EuPdH3 in Pm-3m by r2SCAN → mean Bader basin volume (Eu) 18.6 Å³, mean Bader basin volume (Pd) 18.4 Å³, mean Bader basin volume (H) 5.8 Å³
Sr2ZnAl in R3m by r²SCAN+rVV10 → width of hyperbolic range 0.00 eV, mean interband ε2 from 800 to 2500 nm 27